Simulation summary

crystal, case, method, remark, result
H3PO4-mediated Si–N bond cleavage in the Si(NH2)3-N(SiH3)2 cluster model of SiN_x in water, "3 further explicit waters, etchant at 1 mol/L, associative path", ωB97M-V/SMD//B3LYP-D4, "this method missed its lab check; probably overstates the barrier, as another protonated group would leave first; ωB97M-V's Si-N barriers are far below those from measured etch rates", activation free energy at 25 °C (largest rise from the reactants or any earlier minimum) 73.1 kJ/mol; log10 of the reaction rate per bond in 1/s from the Eyring equation at 25 °C with 1 M etchant 0.0
isolated neutral N–Ag atom pair, "lowest electronic state found, positive if the Ag end is positive", scalar-relativistic r2SCAN, -, dipole at 1.6 Å internuclear separation 2.56 D; dipole at 1.8 Å internuclear separation 3.08 D; dipole at 2 Å internuclear separation 3.23 D
"I loss from cyclo[CH(SiI3)CHCHCHCH]* to the surface, giving cyclo[CH(SiI2)CHCHCHCH]* + I*, on Ni/Si-terminated NiSi(111)", -, RPBE//rev-vdW-DF2, -, "activation barrier relative to the adsorbed reactant 0.47 eV; apparent activation barrier, referenced to the gas-phase reactant -0.05 eV"
gaseous Si(CF3)3, name: tris(trifluoromethyl)silicon, ωB97M-V//ωB97X-D3(BJ), -, change in cation energy upon geometry optimization from the neutral structure (cation rearranges) -4.00 eV; anion relaxation energy (E_relaxed − E_neutral geometry) -0.81 eV